Calculated properties

optB88-vdW predicts that Sr3La3P3TeSe2 (Cm) (remark: doubtful) has a CBM effective mass of 0.38 m0. optB88-vdW predicts that Ga<sub>2</sub>Se<sub>2</sub>S (No. 8) has a CBM effective mass of 0.23 m0. PBEsol predicts that Cd<sub>2</sub>Si<sub>3</sub>GeO<sub>10</sub> (No. 2) has a CBM effective mass of 0.34 m0. PBEsol predicts that K3TaS2Se2 (Fmm2) has a CBM effective mass of 1.13 m0. PBEsol gives Li3H2F (Immm) a CBM effective mass of 0.67 m0. EV93 gives In<sub>2</sub>BN<sub>2</sub>P (No. 44) (remark: doubtful: the gap is so narrow that the bands may be inverted) a CBM effective mass of 0.09 m0. LDA predicts that Mg<sub>4</sub>AsPN<sub>6</sub> (No. 8) has a CBM effective mass of 0.36 m0. mBJ predicts that Cd6S5Se (P3m1) has a CBM effective mass of 0.23 m0. mBEEF predicts that K<sub>2</sub>TeS<sub>3</sub> (potassium trithiotellurite) (No. 9) (remark: doubtful) has a CBM effective mass of 1.12 m0. AM05 gives Mg<sub>2</sub>Li<sub>2</sub>RbCsO<sub>4</sub> (No. 8) a CBM effective mass of 0.40 m0. r²SCAN-L gives ScLaSe<sub>2</sub>O<sub>2</sub> (No. 41) a CBM effective mass of 0.48 m0. r²SCAN gives HfRbCsCl<sub>4</sub>Br<sub>2</sub> (No. 119) (remark: doubtful) a CBM effective mass of 1.79 m0. PBEsol predicts that Ba2PSbO6 (Fm-3m) has a CBM effective mass of 0.39 m0. r²SCAN+D3(BJ) gives Na5CuSb2 (R-3m) a CBM effective mass of 0.49 m0. GAM gives Pb5SSe4 (C2/m) (remark: doubtful) a CBM effective mass of 0.17 m0. PBEsol gives CaPdO3 (Cmcm) a CBM effective mass of 0.97 m0. HSE06 gives Y3NbO7 (Cmcm) (remark: doubtful) a CBM effective mass of 1.66 m0. PBEsol predicts that InMgLiO<sub>3</sub> (No. 44) has a CBM effective mass of 0.30 m0. PBEsol predicts that InCu<sub>2</sub>BTe<sub>2</sub>Se<sub>2</sub> (No. 1) has a CBM effective mass of 0.08 m0. PBEsol predicts that HgPb<sub>2</sub>CdS<sub>3</sub>Se (No. 6) has a CBM effective mass of 0.47 m0. vdW-DF-cx predicts that Hf3S4Se2 (Cm) (remark: doubtful) has a CBM effective mass of 0.54 m0. SCAN+rVV10 predicts that AgAl<sub>5</sub>Se<sub>8</sub> (No. 216) has a CBM effective mass of 0.14 m0. r²SCAN gives Ra2ZrTiO6 (Fm-3m) (remark: doubtful) a CBM effective mass of 0.72 m0. PBEsol gives Zn6SSe2Te3 (Pm) a CBM effective mass of 0.10 m0. PBEsol predicts that Rb<sub>2</sub>Cs<sub>2</sub>OAt<sub>2</sub> (No. 139) has a CBM effective mass of 0.28 m0. HSE06 predicts that InPOTeSe<sub>2</sub> (No. 1) (remark: doubtful) has a CBM effective mass of 0.35 m0. r²SCAN+D4 gives Na3AuTe2 (R-3c) a CBM effective mass of 0.32 m0. r²SCAN predicts that InSc<sub>3</sub>LaN<sub>5</sub> (No. 44) has a CBM effective mass of 0.49 m0. PBEsol predicts that ScYK<sub>2</sub>Te<sub>4</sub> (No. 10) (remark: doubtful) has a CBM effective mass of 0.55 m0. rVV10 gives BaSrSTe (R3m) a CBM effective mass of 0.40 m0. mTASK predicts that CaInAlS4 (Cmcm) has a CBM effective mass of 0.40 m0. optB88-vdW predicts that Mo2S3Te (Pm) has a CBM effective mass of 0.69 m0.